Calculated properties

rev-vdW-DF2 gives substitutional Ru at a site 2.1 Å below the Mo(110) surface a h_Ru above the clean-surface top atomic plane of -2.15 Å, a displacement Δr of Ru from its nominal lattice site of 0.02 Å, a closest ruthenium–molybdenum contact distance of 2.72 Å, a Ru Bader charge of -0.70 e and a maximum host-atom displacement Δr<sub>max</sub> of 0.08 Å.